Computed values

TASK predicts that Ca(SCN)2 (C2/m) has a computed direct–fundamental bandgap difference (TASK) of 0.26 eV.

TASK predicts that SrGaSbO (R3m) has a computed direct–fundamental bandgap difference (TASK) of 0.09 eV.

TASK predicts that Rb2AgYF6 (I4/m) has a computed direct–fundamental bandgap difference (TASK) of 0.19 eV.

TASK predicts that Li2GeMoO6 (R3) has a computed direct–fundamental bandgap difference (TASK) of 0.28 eV.

TASK gives Sr2CdZnO4 (Cm) a computed direct–fundamental bandgap difference (TASK) of 0.35 eV.

TASK gives ZnGeO3 ilmenite a computed direct–fundamental bandgap difference (TASK) of 0.15 eV.

TASK predicts that AgHgPS4 (Pc) has a computed direct–fundamental bandgap difference (TASK) of 0.14 eV.

TASK gives RbBaBeF5 (P3m1) a computed direct–fundamental bandgap difference (TASK) of 0.00 eV.

TASK predicts that CdZn3N2Cl2 (Pc) has a computed direct–fundamental bandgap difference (TASK) of 0.00 eV.

TASK predicts that Pb2Bi2HgTe5 (R-3m) has a computed direct–fundamental bandgap difference (TASK) of 0.00 eV.

TASK predicts that NaCuZrSe3 (Pnma) has a computed direct–fundamental bandgap difference (TASK) of 0.00 eV.

TASK predicts that AsTeI (Pnma) has a computed direct–fundamental bandgap difference (TASK) of 0.14 eV.